Calculated properties

[HSE] Mo5Ta3 (space group Im-3m): D(E) averaged from about 0.4 eV below to about 0.4 eV above E_F = 0.491 states/eV per atom
[GGA-PBEsol] GaIn5Te4Se2 (space group P3m1), Si_In defect (site 4 of 5), 1 in 15: D(E) averaged from about 0.4 eV below to about 0.4 eV above E_F = 0.422 states/eV per atom